Formula; Space group; Case; Method; DOS within ~0.4 eV of EF [states/eV per atom]
barium nickel gold arsenide Ba2NiAuAs2; P-6m2; point defect V_{Ni}[0], calculated in a cell of 24 atoms; r2SCAN; 0.410